| compound | symmetry | functional | result |
|---|---|---|---|
| Bi2IrO5 | P1, #1 | r2SCAN+rVV10 | volume 13.6 Å³ per atom |
| CsRb3CaCr3Br6Cl6 | P4mm | HSE06 | calculated band gap 0.00 eV |
| Cr3TeSe2(100) slab | Cmcm, #63 | r2SCAN+rVV10 | work function 4.44 eV |
| Ti4Mn4N | R-3m, #166 | PBEsol | volume 12.2 Å³ per atom |
| CaHf(BO3)2 | R-3, #148 | r2SCAN | density 4.97 g/cm³; energy above competing phases -2 meV/atom; cohesive energy 6.98 eV/atom |
| Cr4CoAlB4 | Pmm2, #25 | r2SCAN | energy of formation -0.40 eV per atom |
| V4ZnSi3 | C2/m, #12 | r2SCAN | net moment 0.00 μB per atom |
| Mo2O3 | Pbcn | r2SCAN+U | volume 11.6 Å³ per atom |
| SrSc3As3 | C2/m, #12 | r2SCAN | energy of formation -1.38 eV per atom |
| CuGaAl2O5 | C2/m, #12 | r2SCAN | density 4.91 g/cm³; energy above competing phases 49 meV/atom; cohesive energy 5.59 eV/atom |
| InAlSnO4 | Pc, #7 | r2SCAN+rVV10 | energy of formation -2.23 eV per atom |
| LaThCo2Ni8 | P6/mmm, #191 | PBEsol | net moment 0.35 μB per atom |